Relaxed structures from a DFT study of interstitial O at the threading edge (a-type) dislocation in GaN (P63mc)

They can include metastable forms and reference structures, such as a clean host or a free molecule. Learned potentials proposed many of the starting structures, and made any amorphous part.

The defect in the dipole's cell (Ga340N340O), relaxed in r2SCAN:
681
Lattice="27.1075 0 -0.0001 1.6682 27.6389 -0.0003 0 0 10.3674" pbc="T T T"
Ga 26.189 0.34 0.003
Ga 2.495 0.527 0.003
Ga 5.899 0.69 0.001
Ga 0.707 3.08 0
Ga 4.126 3.278 0
Ga 7.59 3.464 -0.001
Ga 24.297 8.401 -0.001
Ga 27.409 8.513 0.001
Ga 3.334 8.723 0.001
Ga 22.714 11.15 -0.001
Ga 25.777 11.236 0.003
Ga 1.673 11.449 0.001
Ga 24.236 13.944 0.002
Ga 27.222 14.176 0.005
Ga 3.083 14.45 0.002
Ga 6.111 14.622 -0.001
Ga 25.662 16.885 0.021
Ga 1.524 17.167 0.009
Ga 4.561 17.344 0.006
Ga 7.644 17.417 0.001
Ga 26.964 19.877 0.028
Ga 2.924 20.055 0.011
Ga 6.055 20.156 0.005
Ga 9.204 20.177 0
Ga 24.707 22.433 0
Ga 20.62 22.503 0.024
Ga 28.124 22.681 0.019
Ga 4.325 22.834 0.006
Ga 7.597 22.908 0.001
Ga 22.786 25.067 0
Ga 26.23 25.227 0.012
Ga 2.538 25.428 0.006
Ga 5.911 25.578 0.002
Ga 9.24 25.631 -0.001
Ga 21.331 19.298 0.061
N 21.16 8.386 1.946
N 24.297 8.407 1.948
N 18.034 8.456 1.944
N 27.41 8.526 1.948
N 14.947 8.609 1.942
N 3.338 8.744 1.941
N 11.935 8.822 1.932
N 6.165 9.152 1.893
N 9.122 9.206 1.885
N 19.648 11.204 1.937
N 22.711 11.164 1.939
N 25.766 11.254 1.942
N 16.621 11.365 1.937
N 1.658 11.474 1.942
N 13.63 11.571 1.934
N 4.591 11.785 1.927
N 10.696 11.845 1.92
N 7.637 11.935 1.918
N 21.19 13.938 1.926
N 24.22 13.969 1.933
N 18.199 14.117 1.931
N 27.197 14.208 1.944
N 15.216 14.333 1.934
N 3.059 14.476 1.94
N 12.236 14.548 1.932
N 6.1 14.639 1.935
N 9.185 14.661 1.932
N 22.704 16.641 1.909
N 19.763 16.848 1.915
N 16.798 17.092 1.93
N 1.505 17.193 1.949
N 13.794 17.281 1.935
N 4.55 17.358 1.945
N 7.641 17.426 1.942
N 10.737 17.399 1.938
N 21.356 19.59 1.9
N 23.991 19.661 1.911
N 18.468 19.827 1.917
N 15.438 20.004 1.934
N 12.341 20.124 1.941
N 6.053 20.156 1.95
N 9.204 20.177 1.946
N 20.873 22.37 1.925
N 17.418 22.618 1.942
N 14.113 22.79 1.949
N 19.435 0.172 1.964
N 22.784 0.169 1.967
N 16.055 0.308 1.96
N 26.183 0.303 1.967
N 2.492 0.491 1.967
N 12.658 0.505 1.961
N 5.898 0.666 1.97
N 9.265 0.675 1.968
N 17.808 2.937 1.958
N 21.122 2.882 1.96
N 24.442 2.918 1.962
N 0.706 3.049 1.964
N 14.454 3.079 1.959
N 4.125 3.244 1.969
N 11.048 3.28 1.965
N 7.589 3.453 1.98
N 19.512 5.636 1.954
N 22.766 5.62 1.956
N 16.248 5.729 1.955
N 26.04 5.684 1.959
N 2.257 5.835 1.964
N 12.938 5.895 1.959
N 5.673 6.106 1.975
N 9.527 6.17 1.97
N 25.634 16.93 1.951
N 26.953 19.897 1.959
N 2.919 20.059 1.953
N 24.618 22.406 1.984
N 28.1 22.656 1.974
N 4.319 22.815 1.962
N 7.595 22.894 1.957
N 10.851 22.885 1.953
N 22.764 25.047 1.972
N 19.331 25.166 1.956
N 26.218 25.187 1.976
N 2.535 25.393 1.967
N 15.923 25.38 1.955
N 12.564 25.549 1.958
N 5.909 25.553 1.964
N 9.239 25.611 1.962
Ga 22.649 21.206 2.283
Ga 19.454 2.026 2.588
Ga 22.786 2.021 2.591
Ga 26.153 2.144 2.593
Ga 16.101 2.155 2.587
Ga 2.451 2.329 2.596
Ga 12.711 2.349 2.59
Ga 5.886 2.522 2.599
Ga 9.292 2.536 2.595
Ga 21.134 4.726 2.589
Ga 17.858 4.781 2.587
Ga 24.416 4.76 2.591
Ga 0.628 4.884 2.593
Ga 14.551 4.919 2.587
Ga 4.018 5.078 2.599
Ga 11.167 5.12 2.592
Ga 7.575 5.316 2.634
Ga 19.575 7.477 2.59
Ga 22.736 7.459 2.592
Ga 25.894 7.521 2.594
Ga 16.436 7.568 2.589
Ga 1.908 7.658 2.596
Ga 13.346 7.718 2.589
Ga 4.936 7.872 2.597
Ga 10.347 7.926 2.589
Ga 21.169 10.219 2.591
Ga 24.264 10.24 2.594
Ga 18.088 10.293 2.589
Ga 27.333 10.362 2.595
Ga 15.056 10.452 2.587
Ga 3.231 10.585 2.591
Ga 12.065 10.661 2.584
Ga 6.15 10.949 2.589
Ga 9.148 10.99 2.585
Ga 19.649 13.028 2.587
Ga 22.714 12.985 2.59
Ga 25.773 13.08 2.595
Ga 16.642 13.205 2.584
Ga 1.656 13.315 2.593
Ga 13.657 13.414 2.583
Ga 4.621 13.599 2.593
Ga 7.647 13.733 2.59
Ga 10.683 13.654 2.587
Ga 21.182 15.741 2.584
Ga 24.247 15.774 2.595
Ga 18.207 15.95 2.579
Ga 27.205 16.047 2.596
Ga 15.235 16.176 2.582
Ga 3.073 16.304 2.597
Ga 12.234 16.374 2.587
Ga 6.112 16.458 2.594
Ga 9.183 16.479 2.59
Ga 22.723 18.413 2.563
Ga 19.831 18.671 2.576
Ga 25.549 18.778 2.587
Ga 16.89 18.933 2.579
Ga 1.431 19.028 2.605
Ga 13.853 19.115 2.584
Ga 4.511 19.187 2.596
Ga 10.758 19.228 2.588
Ga 7.633 19.254 2.591
Ga 19.006 21.599 2.558
Ga 26.456 21.684 2.58
Ga 15.702 21.824 2.574
Ga 2.704 21.879 2.592
Ga 5.977 21.985 2.591
Ga 9.219 22.009 2.587
Ga 12.453 21.954 2.582
Ga 21.025 24.229 2.575
Ga 24.525 24.237 2.586
Ga 17.567 24.449 2.58
Ga 27.982 24.481 2.597
Ga 4.257 24.647 2.593
Ga 14.201 24.625 2.582
Ga 7.585 24.73 2.591
Ga 10.886 24.722 2.587
Ga 22.776 26.915 2.591
Ga 19.384 27.024 2.582
Ga 26.179 27.033 2.592
Ga 2.49 27.227 2.595
Ga 15.981 27.221 2.585
Ga 5.893 27.395 2.593
Ga 12.596 27.395 2.588
Ga 9.25 27.458 2.591
Ga 7.659 8.446 2.717
O 22.104 21.273 4.388
N 16.099 2.185 4.549
N 21.135 4.741 4.547
N 17.862 4.796 4.546
N 24.415 4.779 4.549
N 14.558 4.938 4.546
N 19.578 7.477 4.537
N 22.735 7.462 4.539
N 25.888 7.521 4.539
N 16.447 7.563 4.534
N 1.893 7.651 4.535
N 13.37 7.705 4.528
N 4.908 7.848 4.525
N 10.388 7.897 4.518
N 7.667 8.151 4.511
N 21.169 10.211 4.532
N 24.268 10.231 4.535
N 18.085 10.28 4.53
N 27.342 10.346 4.535
N 15.052 10.431 4.529
N 3.245 10.562 4.531
N 12.06 10.641 4.524
N 6.169 10.902 4.508
N 9.137 10.949 4.502
N 19.643 13.014 4.523
N 22.719 12.973 4.526
N 25.789 13.061 4.531
N 16.629 13.181 4.525
N 1.682 13.285 4.533
N 13.644 13.391 4.526
N 4.643 13.572 4.525
N 10.671 13.63 4.519
N 7.652 13.711 4.518
N 21.185 15.729 4.51
N 24.261 15.758 4.522
N 18.193 15.922 4.515
N 27.24 16.004 4.533
N 15.225 16.153 4.525
N 3.096 16.28 4.536
N 6.122 16.441 4.531
N 12.224 16.355 4.527
N 9.181 16.464 4.528
N 22.731 18.416 4.474
N 19.814 18.63 4.491
N 25.625 18.701 4.518
N 16.893 18.913 4.522
N 1.455 19.005 4.548
N 13.853 19.101 4.531
N 4.522 19.176 4.542
N 7.637 19.247 4.538
N 10.758 19.219 4.535
N 18.965 21.618 4.515
N 15.696 21.828 4.537
N 5.984 21.993 4.549
N 9.222 22.015 4.545
N 12.453 21.958 4.542
N 20.998 24.259 4.541
N 17.563 24.477 4.546
N 14.2 24.646 4.547
N 10.887 24.739 4.55
N 19.378 27.063 4.548
N 15.978 27.254 4.549
N 19.455 2.047 4.553
N 22.788 2.045 4.555
N 26.157 2.181 4.555
N 2.455 2.366 4.559
N 12.71 2.379 4.554
N 5.889 2.548 4.568
N 9.29 2.559 4.566
N 0.625 4.909 4.551
N 4.016 5.107 4.561
N 11.174 5.144 4.556
N 7.584 5.327 4.592
N 26.548 21.696 4.554
N 2.726 21.888 4.554
N 24.555 24.309 4.565
N 27.993 24.52 4.563
N 4.262 24.675 4.557
N 7.588 24.75 4.553
N 22.776 26.931 4.564
N 26.188 27.083 4.558
N 2.497 27.268 4.558
N 5.898 27.425 4.559
N 12.594 27.421 4.554
N 9.251 27.481 4.557
Ga 19.436 0.197 5.18
Ga 22.79 0.197 5.184
Ga 16.048 0.347 5.178
Ga 26.191 0.345 5.186
Ga 2.496 0.529 5.186
Ga 12.653 0.538 5.179
Ga 5.899 0.69 5.184
Ga 9.265 0.698 5.182
Ga 21.123 2.903 5.18
Ga 24.445 2.943 5.182
Ga 17.808 2.959 5.178
Ga 0.708 3.082 5.183
Ga 14.452 3.109 5.176
Ga 4.126 3.279 5.183
Ga 11.047 3.314 5.178
Ga 7.59 3.464 5.182
Ga 19.514 5.645 5.177
Ga 22.765 5.63 5.179
Ga 16.253 5.737 5.174
Ga 26.037 5.697 5.179
Ga 2.252 5.849 5.176
Ga 12.944 5.905 5.168
Ga 5.675 6.13 5.172
Ga 9.521 6.202 5.166
Ga 18.035 8.448 5.179
Ga 21.16 8.382 5.181
Ga 24.296 8.402 5.183
Ga 27.408 8.514 5.184
Ga 14.953 8.592 5.178
Ga 3.334 8.723 5.184
Ga 11.947 8.799 5.176
Ga 6.203 9.095 5.163
Ga 9.099 9.151 5.156
Ga 19.644 11.191 5.18
Ga 22.714 11.153 5.183
Ga 25.776 11.238 5.186
Ga 16.613 11.344 5.177
Ga 1.674 11.448 5.183
Ga 13.623 11.547 5.175
Ga 4.616 11.755 5.178
Ga 10.68 11.816 5.173
Ga 7.641 11.91 5.174
Ga 21.19 13.925 5.18
Ga 24.233 13.953 5.187
Ga 18.185 14.091 5.175
Ga 27.224 14.173 5.186
Ga 15.202 14.308 5.175
Ga 3.083 14.45 5.185
Ga 12.222 14.525 5.178
Ga 6.112 14.622 5.182
Ga 9.181 14.645 5.179
Ga 22.716 16.642 5.178
Ga 19.749 16.807 5.176
Ga 25.676 16.879 5.188
Ga 16.789 17.067 5.174
Ga 1.527 17.167 5.193
Ga 4.563 17.344 5.188
Ga 13.785 17.261 5.178
Ga 7.645 17.417 5.184
Ga 10.732 17.386 5.181
Ga 21.349 19.429 5.243
Ga 18.477 19.807 5.177
Ga 26.968 19.878 5.202
Ga 15.443 19.991 5.177
Ga 2.929 20.055 5.193
Ga 12.343 20.119 5.18
Ga 6.057 20.156 5.187
Ga 9.205 20.177 5.183
Ga 20.618 22.475 5.235
Ga 24.853 22.506 5.228
Ga 17.384 22.64 5.174
Ga 28.14 22.682 5.186
Ga 4.329 22.835 5.186
Ga 14.107 22.804 5.175
Ga 7.597 22.908 5.183
Ga 10.851 22.897 5.18
Ga 22.778 25.057 5.195
Ga 19.314 25.225 5.184
Ga 26.239 25.247 5.191
Ga 2.542 25.431 5.189
Ga 15.916 25.414 5.177
Ga 5.912 25.579 5.185
Ga 9.24 25.632 5.182
Ga 12.561 25.572 5.179
Ga 24.085 19.489 5.271
N 23.32 21.295 5.284
N 19.437 0.171 7.147
N 16.046 0.325 7.143
N 12.654 0.509 7.145
N 17.809 2.937 7.142
N 21.123 2.883 7.143
N 24.442 2.918 7.146
N 0.707 3.051 7.148
N 14.45 3.085 7.142
N 11.047 3.282 7.149
N 19.512 5.636 7.138
N 22.766 5.619 7.139
N 16.248 5.729 7.139
N 26.04 5.683 7.142
N 2.258 5.834 7.147
N 12.937 5.897 7.142
N 21.16 8.385 7.13
N 24.297 8.406 7.131
N 18.034 8.456 7.128
N 27.411 8.523 7.131
N 14.946 8.608 7.126
N 3.34 8.741 7.124
N 11.935 8.822 7.115
N 6.166 9.151 7.077
N 9.122 9.206 7.068
N 19.648 11.203 7.12
N 22.712 11.162 7.123
N 25.767 11.249 7.125
N 16.62 11.363 7.121
N 1.663 11.465 7.125
N 13.63 11.571 7.118
N 4.593 11.782 7.11
N 10.696 11.844 7.103
N 7.638 11.934 7.102
N 21.191 13.934 7.11
N 24.225 13.961 7.117
N 18.195 14.112 7.114
N 27.211 14.185 7.125
N 15.215 14.332 7.118
N 3.064 14.47 7.123
N 12.236 14.548 7.115
N 6.103 14.638 7.118
N 9.186 14.661 7.115
N 22.715 16.633 7.091
N 19.754 16.833 7.103
N 25.677 16.879 7.122
N 16.794 17.092 7.115
N 1.521 17.181 7.133
N 13.792 17.28 7.119
N 4.558 17.356 7.128
N 7.645 17.425 7.125
N 10.737 17.398 7.122
N 21.37 19.568 7.092
N 18.46 19.836 7.108
N 27 19.884 7.14
N 15.432 20.003 7.118
N 2.946 20.061 7.135
N 12.34 20.124 7.125
N 6.063 20.157 7.133
N 9.207 20.178 7.129
N 20.628 22.455 7.106
N 17.368 22.624 7.131
N 28.168 22.667 7.146
N 4.34 22.821 7.143
N 14.099 22.793 7.132
N 7.601 22.896 7.14
N 10.849 22.886 7.136
N 19.302 25.215 7.145
N 15.912 25.39 7.139
N 5.913 25.556 7.147
N 9.24 25.613 7.145
N 12.561 25.552 7.142
N 22.785 0.165 7.152
N 26.189 0.31 7.15
N 2.495 0.495 7.15
N 5.899 0.668 7.153
N 9.264 0.677 7.152
N 4.125 3.245 7.152
N 7.589 3.454 7.164
N 5.674 6.105 7.158
N 9.526 6.17 7.154
N 24.131 19.476 7.169
N 24.903 22.453 7.184
N 22.773 25.014 7.164
N 26.241 25.208 7.156
N 2.546 25.401 7.15
Ga 23.41 21.208 7.639
Ga 19.852 18.68 7.725
Ga 18.997 21.634 7.722
Ga 20.976 24.205 7.741
Ga 19.457 2.025 7.771
Ga 22.785 2.019 7.774
Ga 26.155 2.148 7.778
Ga 16.097 2.164 7.771
Ga 2.453 2.331 7.78
Ga 12.709 2.352 7.774
Ga 5.886 2.523 7.782
Ga 9.291 2.537 7.779
Ga 21.135 4.726 7.773
Ga 17.859 4.782 7.771
Ga 24.415 4.76 7.775
Ga 0.629 4.885 7.777
Ga 14.55 4.922 7.77
Ga 4.019 5.078 7.783
Ga 11.167 5.122 7.776
Ga 7.574 5.316 7.818
Ga 19.575 7.477 7.774
Ga 22.736 7.459 7.775
Ga 25.894 7.52 7.778
Ga 16.436 7.568 7.773
Ga 1.909 7.657 7.78
Ga 13.346 7.719 7.773
Ga 4.938 7.87 7.78
Ga 10.348 7.926 7.773
Ga 21.169 10.218 7.774
Ga 24.265 10.239 7.777
Ga 18.088 10.293 7.772
Ga 27.334 10.358 7.779
Ga 15.055 10.451 7.771
Ga 3.235 10.58 7.776
Ga 12.065 10.661 7.768
Ga 6.152 10.947 7.773
Ga 9.149 10.989 7.769
Ga 19.649 13.027 7.769
Ga 22.716 12.983 7.772
Ga 25.776 13.074 7.778
Ga 16.641 13.202 7.767
Ga 1.666 13.302 7.778
Ga 13.657 13.414 7.767
Ga 4.626 13.595 7.777
Ga 7.649 13.732 7.774
Ga 10.683 13.653 7.771
Ga 21.187 15.741 7.76
Ga 24.255 15.77 7.772
Ga 18.203 15.945 7.759
Ga 27.233 16.012 7.783
Ga 15.234 16.176 7.765
Ga 3.087 16.297 7.781
Ga 12.233 16.373 7.77
Ga 6.118 16.455 7.778
Ga 9.185 16.478 7.774
Ga 22.694 18.416 7.754
Ga 25.669 18.683 7.824
Ga 16.893 18.936 7.759
Ga 1.473 19.018 7.786
Ga 13.852 19.114 7.767
Ga 4.528 19.184 7.781
Ga 10.759 19.227 7.771
Ga 7.639 19.253 7.775
Ga 26.604 21.68 7.809
Ga 15.688 21.827 7.754
Ga 2.743 21.882 7.78
Ga 5.989 21.986 7.775
Ga 9.221 22.009 7.771
Ga 12.448 21.954 7.766
Ga 24.576 24.26 7.795
Ga 17.56 24.454 7.75
Ga 28 24.488 7.779
Ga 14.197 24.627 7.764
Ga 4.264 24.651 7.777
Ga 7.587 24.731 7.774
Ga 10.885 24.723 7.77
Ga 22.775 26.899 7.769
Ga 19.374 27.044 7.765
Ga 26.187 27.044 7.78
Ga 2.495 27.232 7.779
Ga 15.978 27.227 7.768
Ga 5.895 27.397 7.777
Ga 12.595 27.397 7.771
Ga 9.25 27.459 7.775
Ga 7.66 8.445 7.901
N 23.281 21.287 9.632
N 19.455 2.048 9.736
N 22.788 2.045 9.738
N 16.099 2.185 9.734
N 26.156 2.178 9.74
N 2.454 2.365 9.743
N 12.71 2.379 9.739
N 9.29 2.558 9.75
N 21.135 4.74 9.731
N 17.861 4.796 9.73
N 24.415 4.778 9.733
N 0.625 4.908 9.736
N 14.558 4.938 9.731
N 4.016 5.106 9.745
N 11.174 5.144 9.74
N 19.578 7.476 9.721
N 22.735 7.461 9.723
N 25.888 7.52 9.723
N 1.893 7.65 9.719
N 16.446 7.562 9.718
N 13.369 7.704 9.712
N 4.908 7.847 9.71
N 10.388 7.897 9.701
N 7.667 8.151 9.695
N 21.168 10.209 9.716
N 24.269 10.23 9.718
N 18.083 10.278 9.714
N 27.343 10.344 9.719
N 15.05 10.43 9.713
N 3.245 10.563 9.716
N 12.059 10.64 9.708
N 6.169 10.902 9.692
N 9.137 10.949 9.685
N 19.639 13.008 9.706
N 22.719 12.968 9.71
N 25.792 13.057 9.715
N 16.625 13.178 9.708
N 1.681 13.286 9.719
N 13.643 13.391 9.71
N 4.643 13.572 9.71
N 10.67 13.63 9.703
N 7.652 13.711 9.702
N 21.18 15.714 9.692
N 24.269 15.746 9.703
N 18.181 15.912 9.698
N 27.232 16.008 9.724
N 15.223 16.153 9.709
N 3.094 16.28 9.721
N 6.121 16.441 9.716
N 12.223 16.355 9.711
N 9.181 16.465 9.712
N 22.725 18.366 9.667
N 19.788 18.608 9.664
N 25.614 18.701 9.745
N 16.89 18.914 9.706
N 1.453 19.004 9.731
N 13.852 19.101 9.715
N 4.521 19.177 9.727
N 7.636 19.247 9.723
N 10.758 19.219 9.719
N 18.995 21.617 9.723
N 15.702 21.827 9.724
N 2.723 21.889 9.744
N 5.983 21.993 9.735
N 9.222 22.015 9.73
N 12.455 21.958 9.727
N 20.998 24.259 9.727
N 17.563 24.476 9.726
N 27.99 24.516 9.745
N 14.2 24.645 9.73
N 4.262 24.674 9.741
N 7.588 24.749 9.737
N 10.887 24.739 9.734
N 22.774 26.934 9.742
N 19.379 27.067 9.736
N 26.187 27.074 9.746
N 2.496 27.266 9.743
N 15.978 27.254 9.734
N 5.898 27.425 9.743
N 12.594 27.42 9.738
N 9.251 27.481 9.741
N 5.889 2.548 9.752
N 7.584 5.327 9.776
N 26.544 21.69 9.773
N 24.55 24.302 9.759
Ga 9.52 6.202 10.349
Ga 6.203 9.095 10.347
Ga 9.098 9.15 10.34
Ga 24.028 19.602 10.326
Ga 19.437 0.2 10.363
Ga 22.791 0.196 10.366
Ga 16.047 0.348 10.363
Ga 12.653 0.538 10.363
Ga 9.265 0.698 10.365
Ga 21.124 2.902 10.364
Ga 24.445 2.943 10.365
Ga 17.808 2.959 10.361
Ga 14.452 3.109 10.361
Ga 11.047 3.313 10.361
Ga 19.514 5.644 10.361
Ga 22.766 5.63 10.363
Ga 16.253 5.737 10.357
Ga 26.037 5.696 10.363
Ga 2.252 5.848 10.36
Ga 12.944 5.904 10.352
Ga 5.675 6.129 10.356
Ga 18.035 8.447 10.362
Ga 21.16 8.38 10.364
Ga 14.952 8.591 10.361
Ga 11.947 8.799 10.36
Ga 19.642 11.187 10.364
Ga 16.611 11.341 10.361
Ga 13.622 11.547 10.359
Ga 4.616 11.755 10.362
Ga 10.68 11.816 10.357
Ga 7.641 11.91 10.358
Ga 21.187 13.913 10.362
Ga 18.181 14.083 10.359
Ga 15.201 14.307 10.358
Ga 12.221 14.525 10.361
Ga 9.181 14.645 10.363
Ga 22.72 16.604 10.361
Ga 19.738 16.781 10.35
Ga 16.785 17.067 10.356
Ga 13.784 17.261 10.362
Ga 10.731 17.386 10.365
Ga 18.475 19.802 10.354
Ga 15.441 19.991 10.359
Ga 12.342 20.119 10.364
Ga 17.386 22.644 10.353
Ga 14.11 22.804 10.359
Ga 10.852 22.897 10.364
Ga 19.304 25.231 10.357
Ga 15.915 25.414 10.359
Ga 12.561 25.572 10.362
